Calculated properties

PdPt2Al3 in P4/mmm by DFT-r2SCAN → density of states within about 0.2 eV of the Fermi level 0.292 states/eV per atom, Drude plasma energy (mean over directions) 7.454 eV, Drude plasma energy (in the basal plane) 7.826 eV, Drude plasma energy (along c) 6.650 eV, resistivity times mean free path, ρλ (mean over directions) 9.201 10⁻¹⁶ Ω m², resistivity times mean free path, ρλ (in the basal plane) 8.511 10⁻¹⁶ Ω m²
V6NbMo in Amm2 by DFT-HSE06 → density of states within about 0.2 eV of the Fermi level 1.087 states/eV per atom
Zr2N in P-3m1 by DFT-PBEsol → density of states within about 0.2 eV of the Fermi level 1.011 states/eV per atom, mean Fermi velocity 2.574 10⁵ m/s, Drude plasma energy (mean over directions) 4.056 eV, Drude plasma energy (in the basal plane) 3.946 eV, Drude plasma energy (along c) 4.266 eV, resistivity times mean free path, ρλ (mean over directions) 9.207 10⁻¹⁶ Ω m²
YNi2Al3 in P6/mmm, keeping the YPd2Al3 lattice by DFT-PBEsol → density of states within about 0.2 eV of the Fermi level 0.540 states/eV per atom, largest spin moment on one atom 0.000 μB
Mg3AuCu2 in P-3m1 by DFT-r2SCAN → density of states within about 0.2 eV of the Fermi level 0.280 states/eV per atom, Drude plasma energy (mean over directions) 8.208 eV, Drude plasma energy (in the basal plane) 8.233 eV, Drude plasma energy (along c) 8.158 eV, resistivity times mean free path, ρλ (mean over directions) 9.081 10⁻¹⁶ Ω m², resistivity times mean free path, ρλ (in the basal plane) 9.044 10⁻¹⁶ Ω m²
Zr5In3 in Cmmm by optPBE-vdW → density of states within about 0.2 eV of the Fermi level 0.955 states/eV per atom
RuRh in P-6m2 by DFT (LDA) → density of states within about 0.2 eV of the Fermi level 1.056 states/eV per atom, mean Fermi velocity 4.732 10⁵ m/s
MgZn2Ge3 in Cmmm by OFR2 → density of states within about 0.2 eV of the Fermi level 0.361 states/eV per atom
SrPtSi3 in I4mm by DFT-PBEsol → density of states within about 0.2 eV of the Fermi level 0.300 states/eV per atom, shear modulus (Hill average) 56.09 GPa, Young's modulus (Hill average) 143.5 GPa, elastic constant C11 170.9 GPa, elastic constant C12 65.67 GPa, elastic constant C13 79.99 GPa
ZrTiC in C2/m by r2SCAN+SOC → density of states within about 0.2 eV of the Fermi level 0.638 states/eV per atom
LaScSe2 in R3m, on the lattice of YScSe2 by optB86b-vdW → density of states within about 0.2 eV of the Fermi level 0.393 states/eV per atom, mean Fermi velocity 3.489 10⁵ m/s
TaAu5 in C2/m by DFT (LDA) → density of states within about 0.2 eV of the Fermi level 0.397 states/eV per atom